First-principles data

We ran r²SCAN on an O atom (bonded to 1 In and 2 Zn at 1.89 to 2.03 Å) in amorphous In-Ga-Zn oxide (In:Ga:Zn = 1:1:2) (defect-free, quenched sample 5) (remark: such values missed their lab check; a learned potential made the glass) and found that its C_Q(¹⁷O) is 4.42 MHz and its η (EFG) is 0.30.
We ran r²SCAN on an O atom (bonded to 2 In and 1 Ga; 3.38 Å from the defect) at interstitial H (charge -1; as a hydroxyl; nearest metals In at 2.5 Å, In at 2.8 Å, In at 2.8 Å, Ga at 2.8 Å and Zn at 2.9 Å) in amorphous In-Ga-Zn oxide (In:Ga:Zn = 10:1:1) (remark: such values missed their lab check; a learned potential made the glass; it may ionize in a larger cell; metals trap two of the electrons, and in HSE06 such forms are almost never as stable as charge +1; includes a lasting rearrangement of the glass) and found that its C_Q(¹⁷O) is 4.88 MHz and its η (EFG) is 0.26.